Formula; Functional; W_sep [J/m²]; d_min (film–substrate) [Å]; Interface dipole [eV]
C2/m Sc2Si2O7(010) on P-31m InSiTe3(0001); r2SCAN+rVV10; 0.383; 3.06; 0.0986